Computed values

polar Pca2₁ phase of Hf0.5Zr0.5O2 with 12.5 cat.% Y and compensating vacancies on 3.12% of O sites, (001) film with εxx = εyy = +2% in the film plane, one quasirandom Hf14Zr14Y4O62 supercell, monodomain, index 1 for the long axis, index 3 for the polarization direction relative to fluorite by r2SCAN+rVV10 (remark: not checked against measurements) -> elastic constant C11 255 GPa, elastic constant C22 343 GPa, elastic constant C33 345 GPa, elastic constant C23 109 GPa, elastic constant C13 85 GPa, elastic constant C12 81 GPa
wurtzite-structure Al0.67Sc0.33N with 8.33% of its cation sites occupied by B, (0001) monodomain film, in-plane biaxial strain +3%, a single quasi-random Al28Sc16B4N48 configuration by r²SCAN (remark: not checked against measurements) -> elastic constant C11 276 GPa, elastic constant C12 125 GPa, elastic constant C13 119 GPa, elastic constant C33 147 GPa, elastic constant C44 118 GPa
Mg-W co-doped wurtzite AlN with 6.25% Mg and 2.08% W on the cation sites, zero stress, one Al44Mg3WN48 special quasirandom structure (SQS), single-domain by DFT-LDA (remark: not checked against measurements) -> elastic constant C11 371 GPa, elastic constant C12 141 GPa, elastic constant C13 114 GPa, elastic constant C33 321 GPa, elastic constant C44 109 GPa
wurtzite-structure AlN with 33.3% of its cation sites occupied by Lu, (0001) monodomain film, in-plane biaxial strain +1%, a single quasi-random Al32Lu16N48 configuration by GGA-PBEsol (remark: not checked against measurements) -> elastic constant C11 262 GPa, elastic constant C12 130 GPa, elastic constant C13 123 GPa, elastic constant C33 191 GPa, elastic constant C44 91 GPa
AlN in the wurtzite structure, ε_biax = -1%, (0001) film, single ferroelectric domain by r2SCAN+rVV10 (remark: not checked against measurements) -> elastic constant C11 428 GPa, elastic constant C12 156 GPa, elastic constant C13 109 GPa, elastic constant C33 414 GPa, elastic constant C44 119 GPa
Ga-Y co-doped wurtzite AlN with 4.17% Ga and 4.17% Y on the cation sites, zero stress, one Al44Ga2Y2N48 special quasirandom structure (SQS), single-domain by GGA-PBEsol (remark: not checked against measurements) -> elastic constant C11 351 GPa, elastic constant C12 136 GPa, elastic constant C13 111 GPa, elastic constant C33 329 GPa, elastic constant C44 103 GPa
wurtzite Al0.67Sc0.33N with Be on 4.17% of the cation sites and O on 4.17% of the anion sites, stress-free, one quasi-random Al30Sc16Be2N46O2 cell, single domain by DFT-LDA (remark: not checked against measurements) -> elastic constant C11 290 GPa, elastic constant C12 146 GPa, elastic constant C13 129 GPa, elastic constant C33 177 GPa, elastic constant C44 100 GPa
wurtzite-structure Al0.75Sc0.25N with 16.7% of its cation sites occupied by La, (0001) monodomain film, in-plane biaxial strain -3%, a single quasi-random Al28Sc12La8N48 configuration by r2SCAN+rVV10 (remark: not checked against measurements) -> elastic constant C11 224 GPa, elastic constant C12 142 GPa, elastic constant C13 114 GPa, elastic constant C33 265 GPa, elastic constant C44 48 GPa
polar orthorhombic (Pca2_1) ZrO2, Gd on 6.25% of cation sites, Ti on 3.12% of cation sites, compensating O vacancies on 1.56% of O sites, fully relaxed, one Zr29Gd2TiO63 special quasirandom structure (SQS), single-domain, x_1 along the long axis and x_3 along P, with P referenced to fluorite by r²SCAN (remark: not checked against measurements) -> elastic constant C11 286 GPa, elastic constant C22 359 GPa, elastic constant C33 365 GPa, elastic constant C23 115 GPa, elastic constant C13 83 GPa, elastic constant C12 107 GPa
Zn-Ti co-doped wurtzite AlN with 16.7% Zn and 16.7% Ti on the cation sites, (0001) monodomain film, in-plane biaxial strain -1%, a single quasi-random Al32Zn8Ti8N48 configuration by r2SCAN+rVV10 (remark: not checked against measurements) -> elastic constant C11 354 GPa, elastic constant C12 155 GPa, elastic constant C13 125 GPa, elastic constant C33 326 GPa, elastic constant C44 92 GPa
polar orthorhombic (Pca21) HfO2 with Sc on 6.25% of the cation sites and F on 3.12% of the anion sites, stress-free, one quasi-random Hf30Sc2O62F2 cell, single domain, axis 1 the long one and 3 along the polarization as counted from fluorite by DFT-LDA (remark: not checked against measurements) -> elastic constant C11 422 GPa, elastic constant C22 409 GPa, elastic constant C33 400 GPa, elastic constant C23 139 GPa, elastic constant C13 131 GPa, elastic constant C12 168 GPa
polar orthorhombic (Pca21) HfO2 with Gd on 6.25% of the cation sites and compensating vacancies on 1.56% of the O sites, (111) film at +3% biaxial strain, one quasi-random Hf30Gd2O63 cell, single domain, axis 1 the long one and 3 along the polarization as counted from fluorite by r²SCAN (remark: not checked against measurements) -> elastic constant C11 83 GPa, elastic constant C22 316 GPa, elastic constant C33 318 GPa, elastic constant C23 64 GPa, elastic constant C13 -23 GPa, elastic constant C12 1 GPa
wurtzite AlN with Ca on 8.33% of the cation sites and Si on 8.33% of the cation sites, (0001) film at -1% biaxial strain, one quasi-random Al40Ca4Si4N48 cell, single domain by DFT-LDA (remark: not checked against measurements) -> elastic constant C11 362 GPa, elastic constant C12 148 GPa, elastic constant C13 118 GPa, elastic constant C33 347 GPa, elastic constant C44 94 GPa
polar Pca2₁ phase of HfO2 with 3.12 cat.% Sr and compensating vacancies on 1.56% of O sites, (111) film with εxx = εyy = +1% in the film plane, one quasirandom Hf31SrO63 supercell, monodomain, index 1 for the long axis, index 3 for the polarization direction relative to fluorite by r2SCAN+rVV10 (remark: not checked against measurements) -> elastic constant C11 357 GPa, elastic constant C22 383 GPa, elastic constant C33 382 GPa, elastic constant C23 121 GPa, elastic constant C13 103 GPa, elastic constant C12 133 GPa
wurtzite-structure GaN with 16.7% of its cation sites occupied by Gd, (0001) monodomain film, in-plane biaxial strain 0%, a single quasi-random Ga40Gd8N48 configuration by r²SCAN (remark: not checked against measurements) -> elastic constant C11 281 GPa, elastic constant C12 127 GPa, elastic constant C13 109 GPa, elastic constant C33 286 GPa, elastic constant C44 74 GPa
wurtzite Al0.75Sc0.25N with Mg on 8.33% of the cation sites and Si on 8.33% of the cation sites, stress-free, one quasi-random Al28Sc12Si4Mg4N48 cell, single domain by r2SCAN+rVV10 (remark: not checked against measurements) -> elastic constant C11 318 GPa, elastic constant C12 146 GPa, elastic constant C13 125 GPa, elastic constant C33 238 GPa, elastic constant C44 103 GPa
polar orthorhombic (Pca2_1) ZrO2, Al on 6.25% of cation sites, Gd on 6.25% of cation sites, compensating O vacancies on 3.12% of O sites, fully relaxed, one Zr28Al2Gd2O62 special quasirandom structure (SQS), single-domain, x_1 along the long axis and x_3 along P, with P referenced to fluorite by DFT-LDA (remark: not checked against measurements; a more distorted form of the stress-free polar phase is lower) -> elastic constant C11 324 GPa, elastic constant C22 366 GPa, elastic constant C33 334 GPa, elastic constant C23 127 GPa, elastic constant C13 116 GPa, elastic constant C12 148 GPa
wurtzite-structure Al0.67Sc0.33N with 16.7% of its cation sites occupied by Ga, (0001) monodomain film, in-plane biaxial strain +3%, a single quasi-random Al24Sc16Ga8N48 configuration by r²SCAN (remark: not checked against measurements) -> elastic constant C11 278 GPa, elastic constant C12 125 GPa, elastic constant C13 121 GPa, elastic constant C33 159 GPa, elastic constant C44 115 GPa
polar orthorhombic (Pca21) ZrO2 with Ti on 6.25% of the cation sites, (111) film at 0% biaxial strain, one quasi-random Zr30Ti2O64 cell, single domain, axis 1 the long one and 3 along the polarization as counted from fluorite by r²SCAN (remark: not checked against measurements) -> elastic constant C11 280 GPa, elastic constant C22 363 GPa, elastic constant C33 363 GPa, elastic constant C23 109 GPa, elastic constant C13 67 GPa, elastic constant C12 95 GPa
wurtzite ZnO with In on 4.17% of the cation sites and compensating vacancies on 2.08% of the cation sites, stress-free, one quasi-random Zn45In2O48 cell, single domain by r²SCAN (remark: not checked against measurements) -> elastic constant C11 192 GPa, elastic constant C12 117 GPa, elastic constant C13 97 GPa, elastic constant C33 161 GPa, elastic constant C44 37 GPa
polar orthorhombic (Pca2_1) ZrO2, Y on 6.25% of cation sites, Ge on 3.12% of cation sites, compensating O vacancies on 1.56% of O sites, fully relaxed, one Zr29Y2GeO63 special quasirandom structure (SQS), single-domain, x_1 along the long axis and x_3 along P, with P referenced to fluorite by r2SCAN+rVV10 (remark: not checked against measurements) -> elastic constant C11 326 GPa, elastic constant C22 378 GPa, elastic constant C33 378 GPa, elastic constant C23 127 GPa, elastic constant C13 107 GPa, elastic constant C12 134 GPa
wurtzite AlN with Ca on 25% of the cation sites and Hf on 25% of the cation sites, stress-free, one quasi-random Al24Ca12Hf12N48 cell, single domain by GGA-PBEsol (remark: not checked against measurements) -> elastic constant C11 221 GPa, elastic constant C12 129 GPa, elastic constant C13 108 GPa, elastic constant C33 134 GPa, elastic constant C44 74 GPa
Mg-Ti co-doped wurtzite GaN with 12.5% Mg and 12.5% Ti on the cation sites, zero stress, one Ga36Mg6Ti6N48 special quasirandom structure (SQS), single-domain by r²SCAN (remark: not checked against measurements) -> elastic constant C11 314 GPa, elastic constant C12 131 GPa, elastic constant C13 105 GPa, elastic constant C33 309 GPa, elastic constant C44 85 GPa
Ca-Zr co-doped wurtzite AlN with 16.7% Ca and 16.7% Zr on the cation sites, (0001) monodomain film, in-plane biaxial strain +1%, a single quasi-random Al32Ca8Zr8N48 configuration by r²SCAN (remark: not checked against measurements) -> elastic constant C11 259 GPa, elastic constant C12 123 GPa, elastic constant C13 109 GPa, elastic constant C33 203 GPa, elastic constant C44 86 GPa
polar Pca2₁ phase of ZrO2 with 6.25 cat.% Nd and compensating vacancies on 1.56% of O sites, (001) film with εxx = εyy = +2% in the film plane, one quasirandom Zr30Nd2O63 supercell, monodomain, index 1 for the long axis, index 3 for the polarization direction relative to fluorite by r2SCAN+rVV10 (remark: not checked against measurements) -> elastic constant C11 230 GPa, elastic constant C22 335 GPa, elastic constant C33 324 GPa, elastic constant C23 102 GPa, elastic constant C13 69 GPa, elastic constant C12 69 GPa
wurtzite-structure GaN with 8.33% of its cation sites occupied by Dy, zero stress, one Ga44Dy4N48 special quasirandom structure (SQS), single-domain by DFT-LDA (remark: not checked against measurements) -> elastic constant C11 324 GPa, elastic constant C12 138 GPa, elastic constant C13 113 GPa, elastic constant C33 338 GPa, elastic constant C44 85 GPa
wurtzite-structure GaN with 16.7% of its cation sites occupied by Lu, (0001) monodomain film, in-plane biaxial strain -3%, a single quasi-random Ga40Lu8N48 configuration by DFT-LDA (remark: not checked against measurements) -> elastic constant C11 338 GPa, elastic constant C12 171 GPa, elastic constant C13 133 GPa, elastic constant C33 364 GPa, elastic constant C44 67 GPa
polar orthorhombic (Pca21) Hf0.5Zr0.5O2 with La on 6.25% of the cation sites, Sc on 6.25% of the cation sites and compensating vacancies on 3.12% of the O sites, stress-free, one quasi-random Hf14Zr14La2Sc2O62 cell, single domain, axis 1 the long one and 3 along the polarization as counted from fluorite by HSE (remark: not checked against measurements; the polar phase is strongly distorted) -> elastic constant C11 295 GPa, elastic constant C22 391 GPa, elastic constant C33 390 GPa, elastic constant C23 130 GPa, elastic constant C13 99 GPa, elastic constant C12 119 GPa
polar Pca2₁ phase of Hf0.5Zr0.5O2 with 12.5 cat.% La and compensating vacancies on 3.12% of O sites, (111) film with εxx = εyy = +2% in the film plane, one quasirandom Hf14Zr14La4O62 supercell, monodomain, index 1 for the long axis, index 3 for the polarization direction relative to fluorite by DFT-LDA (remark: not checked against measurements; the polar phase is strongly distorted) -> elastic constant C11 279 GPa, elastic constant C22 344 GPa, elastic constant C33 354 GPa, elastic constant C23 123 GPa, elastic constant C13 105 GPa, elastic constant C12 105 GPa
Li-Ga co-doped wurtzite ZnO with 25% Li and 25% Ga on the cation sites, zero stress, one Zn24Li12Ga12O48 special quasirandom structure (SQS), single-domain by r2SCAN+rVV10 (remark: not checked against measurements) -> elastic constant C11 169 GPa, elastic constant C12 89 GPa, elastic constant C13 80 GPa, elastic constant C33 176 GPa, elastic constant C44 39 GPa
wurtzite-structure AlN with 33.3% of its cation sites occupied by Sc, (0001) monodomain film, in-plane biaxial strain -3%, a single quasi-random Al32Sc16N48 configuration by r2SCAN+rVV10 (remark: not checked against measurements) -> elastic constant C11 340 GPa, elastic constant C12 171 GPa, elastic constant C13 140 GPa, elastic constant C33 294 GPa, elastic constant C44 79 GPa
polar orthorhombic (Pca21) ZrO2 with Sc on 6.25% of the cation sites and V on 6.25% of the cation sites, stress-free, one quasi-random Zr28Sc2V2O64 cell, single domain, axis 1 the long one and 3 along the polarization as counted from fluorite by r2SCAN+rVV10 (remark: not checked against measurements) -> elastic constant C11 279 GPa, elastic constant C22 356 GPa, elastic constant C33 366 GPa, elastic constant C23 120 GPa, elastic constant C13 83 GPa, elastic constant C12 107 GPa